Calculated properties

ωB97M-V//r²SCAN+rVV10 predicts that the etch reaction LiF(s) + CH3COOH(g) → Li(CH3COO)(g) + HF(g) of LiF(s) [Fm-3m] (remark: only r2SCAN+rVV10 has a lab check's verdict) has a ΔE_overall per atom removed of 2.56 eV.
rev-vdW-DF2//r²SCAN+rVV10 predicts that the etch reaction 1/2 La2O3(s) + 3 HCl(g) + TMEDA(g) → LaCl3(TMEDA)(g) + 1.5 H2O(g) (TMEDA = tetramethylethylenediamine) of La₂O₃(s) [P-3m1] (remark: only r2SCAN+rVV10 has a lab check's verdict) has a ΔE_overall per atom removed of -1.55 eV.
rev-vdW-DF2//r²SCAN+rVV10 gives the reaction Hf* + 4 Cl* + 2 CF3COOH(g) → Hf vacancy + HfCl2(CF3COO)2(g) + 2 HCl(g) at a top Hf atom (originally bonded to 4 O and 3 Cl) on chlorinated monoclinic HfO2(-111), with 9.2 Cl per nm² (1.31 nm² cell) (remark: r2SCAN+rVV10 missed its lab check on which materials etch; includes the strain of a crowded layer; may include a rearrangement of the surface) a ΔE_overall per atom removed of 0.95 eV.
HSE06-D3(BJ)//r²SCAN+rVV10 gives the reaction Ag* + Cl* + THF(g) → Ag vacancy + AgCl(THF)(g) at a top Ag atom (originally bonded to 4 Cl) on (100) facet of AgCl (A = 1.81 nm² per surface cell) (remark: not checked against measurements; the whole slab distorted, so it may not be the real surface) a ΔE_overall per atom removed of 1.96 eV.
HSE06-D3(BJ)//r²SCAN+rVV10 gives the reaction Mn* + 2 Cl* + 2 N2H4(g) → Mn vacancy + MnCl2(N2H4)2(g) at a top Mn atom (originally bonded to 5 Cl) on (10-14) facet of MnCl₂ (A = 1.58 nm² per surface cell) (remark: not checked against measurements) a ΔE_overall per atom removed of 0.75 eV.
rev-vdW-DF2//r²SCAN+rVV10 predicts that the reaction Zn* + 2 F* + 2 SiCl4(g) → Zn vacancy + ZnCl2(g) + 2 SiFCl3(g) at a top Zn atom (originally bonded to 5 F) on (101) facet of ZnF₂ (A = 1.32 nm² per surface cell) (remark: r2SCAN+rVV10 missed its lab check on which materials etch) has a ΔE_overall per atom removed of 0.82 eV.
HSE06-D3(BJ)//r²SCAN+rVV10 gives the etch reaction SnO2(s) + 4 iPrOH(g) → Sn(OiPr)4(g) + 2 H2O(g) of SnO₂(s) [P42/mnm] (remark: only r2SCAN+rVV10 has a lab check's verdict) a ΔE_overall per atom removed of 1.91 eV.
r²SCAN+rVV10 predicts that the reaction Ga* + 3 F* + 3 C2H6(g) → Ga(C2H5)3(g) + 3 HF(g) at the added Ga atom (originally bonded to 6 F) on GaF₃(01-12) + 1 GaF₃ unit (A = 2.01 nm² per surface cell) (remark: this method missed its lab check on which materials etch) has a ΔE_overall per atom removed of 6.20 eV.